## cobalt monosilicide (P213, no. 198), off-center substitutional F at the Co site
LAK + defect scattering theory results
remark: not checked against measurements; only the initial slope, as a whole at.% may add far less; may not be converged with the cell's size
residual resistivity in the dilute limit: 995 μΩ cm per at.%

## gas-phase reaction Ge(NH2)2 → Ge(NH2) + NH2
ωB97M-V//PBE0-D3(BJ) results
remark: not checked against measurements
bond dissociation enthalpy at 298 K: 354.2 kJ/mol
Gibbs energy of reaction at 298 K and 1 bar: 309 kJ/mol
Gibbs energy of reaction at 500 K and 1 bar: 278 kJ/mol
Gibbs energy of reaction at 700 K and 1 bar: 249 kJ/mol